According to r2SCAN on HSE06 geometries, the F_O-Ti_Hf complex in HfO4Zr in Pc, No. 7 (polar orthorhombic phase, Hf and Zr in alternate (001) planes, charge +2, spin 1/2, on the O site with 1 Hf and 2 Zr at a mean 2.11 Å, about C1 symmetry, nucleus: F with 2 Zr at 2.11 to 2.24 Å and 1 Ti at 2.44 Å, part of the defect, 2.75 Å from the atom with the most spin) (remark: in a test radical the isotropic part was over 25% off the all-electron value) has an isotropic ¹⁹F hyperfine coupling a of -9.87 MHz and an axial ¹⁹F hyperfine coupling b (A∥ = a + 2b) of 1.21 MHz.
According to PBEsol on HSE06 geometries, the F_O-F_O complex in quartz-type GeO2 (charge +1, spin 1/2, about C1 symmetry, nucleus: F with 1 Ge at 1.79 Å, part of the defect, 2.18 Å from the atom with the most spin) (remark: this charge is never the stable one; in a test radical the isotropic part was over 25% off the all-electron value) has an isotropic ¹⁹F hyperfine coupling a of 667 MHz and an axial ¹⁹F hyperfine coupling b (A∥ = a + 2b) of 152 MHz.
At the DD-PBE0 on HSE06 geometries level, the Al_Si-F_O complex in O4SiZr in I41/amd, No. 141 (charge -1, spin 1/2, about Cs symmetry, nucleus: F with 1 Al at 1.74 Å and 2 Zr at 2.25 to 2.36 Å, part of the defect, 2.25 Å from the atom with the most spin) shows an isotropic ¹⁹F hyperfine coupling a of -10.1 MHz, an axial ¹⁹F hyperfine coupling b (A∥ = a + 2b) of 19.3 MHz and a net spin on the atom (in its Voronoi cell) of 0.041 electrons.
At the PBEsol on HSE06 geometries level, the F_O-H_i complex in theta-Al2O3 in C2/m, No. 12 (charge -1, spin 1/2, on the O site with 3 Al at a mean 1.83 Å, about C1 symmetry, nucleus: F with 3 Al at 1.88 to 2.02 Å and 1 H at 2.05 Å, part of the defect, 1.93 Å from the atom with the most spin) (remark: this charge is never the stable one; in a test radical the isotropic part was over 25% off the all-electron value) shows an isotropic ¹⁹F hyperfine coupling a of 846 MHz and an axial ¹⁹F hyperfine coupling b (A∥ = a + 2b) of 41.5 MHz.
At the PBEsol on HSE06 geometries level, vanadium on the silicon site adjacent to an interstitial fluorine atom in 4H-CSi in P63mc, No. 186 (4H polytype, charge -2, spin 1, on the hexagonal site of Si, about Cs symmetry, nucleus: F with 2 Si at 1.86 Å and 1 V at 1.92 Å, part of the defect, 1.92 Å from the atom with the most spin) (remark: in a test radical the isotropic part was over 25% off the all-electron value) shows an isotropic ¹⁹F hyperfine coupling a of -3.74 MHz and an axial ¹⁹F hyperfine coupling b (A∥ = a + 2b) of 6.82 MHz.
At the HSE06 hybrid DFT level, F on O's site next to Nb on Hf's site in monoclinic HfO2 in P21/c (charge 0, spin 1, on the O site with 3 Hf at a mean 2.08 Å, about C1 symmetry, nucleus: F with 2 Hf at 2.12 to 2.23 Å and 1 Nb at 2.22 Å, part of the defect, 2.22 Å from the atom with the most spin) (remark: in a test radical the isotropic part was over 25% off the all-electron value) shows an isotropic ¹⁹F hyperfine coupling a of -1.28 MHz and an axial ¹⁹F hyperfine coupling b (A∥ = a + 2b) of 10.7 MHz.
At the HSE06 hybrid DFT level, the B_Ga-F_N complex in GaN (charge +1, spin 1/2, about C1 symmetry, nucleus: F with 2 Ga at 1.95 to 1.97 Å, part of the defect, 2.59 Å from the atom with the most spin) (remark: this charge is never the stable one; in a test radical the isotropic part was over 25% off the all-electron value) shows an isotropic ¹⁹F hyperfine coupling a of 1321 MHz and an axial ¹⁹F hyperfine coupling b (A∥ = a + 2b) of 97.2 MHz.
According to HSE06 hybrid DFT, the F_O-Vac_Ga complex in monoclinic Ga2O3 (charge -1, spin 1/2, on the Ga site with 4 O at a mean 1.84 Å and the O site with 3 Ga at a mean 1.91 Å, about Cs symmetry, nucleus: F with 2 Ga at 1.95 to 1.96 Å, part of the defect, 7.44 Å from the atom with the most spin) (remark: in a test radical the isotropic part was over 25% off the all-electron value) has an isotropic ¹⁹F hyperfine coupling a of 0.31 MHz and an axial ¹⁹F hyperfine coupling b (A∥ = a + 2b) of -0.22 MHz.
At the r2SCAN on HSE06 geometries level, the F_O-Ga_Zr complex in monoclinic O2Zr (charge -1, spin 1/2, on the O site with 3 Zr at a mean 2.09 Å, about C1 symmetry, nucleus: F with 2 Zr at 2.09 to 2.21 Å, part of the defect, 2.43 Å from the atom with the most spin) (remark: this charge is never the stable one; in a test radical the isotropic part was over 25% off the all-electron value) shows an isotropic ¹⁹F hyperfine coupling a of 443 MHz and an axial ¹⁹F hyperfine coupling b (A∥ = a + 2b) of 33.2 MHz.
According to HSE06 hybrid DFT, the Al_Ti-F_O complex in anatase O2Ti in I41/amd, No. 141 (charge +1, spin 1/2, about C1 symmetry, nucleus: F with 1 Al at 1.90 Å and 2 Ti at 2.12 to 2.29 Å, part of the defect, 2.6 Å from the atom with the most spin) (remark: a lower, rearranged state exists; in a test radical the isotropic part was over 25% off the all-electron value) has an isotropic ¹⁹F hyperfine coupling a of 25.9 MHz and an axial ¹⁹F hyperfine coupling b (A∥ = a + 2b) of 23.1 MHz.
According to PBEsol on HSE06 geometries, the B_Si-F_O complex in sinoite (N2OSi2) (charge -1, spin 1/2, about C1 symmetry, nucleus: F with 1 Si at 1.69 Å, part of the defect, 1.69 Å from the atom with the most spin) (remark: this charge is never the stable one; in a test radical the isotropic part was over 25% off the all-electron value) has an isotropic ¹⁹F hyperfine coupling a of 547 MHz and an axial ¹⁹F hyperfine coupling b (A∥ = a + 2b) of 171 MHz.
At the r2SCAN on HSE06 geometries level, F on O's site next to a vacancy of Mg in MgO in Fm-3m (charge 0, spin 1/2, about C4v symmetry, nucleus: F with 5 Mg at 2.07 to 2.18 Å, part of the defect, 4.31 Å from the atom with the most spin) (remark: HSE06, which gave the structure, may spread the hole too far; in a test radical the isotropic part was over 25% off the all-electron value) shows an isotropic ¹⁹F hyperfine coupling a of 1.76 MHz and an axial ¹⁹F hyperfine coupling b (A∥ = a + 2b) of 0.90 MHz.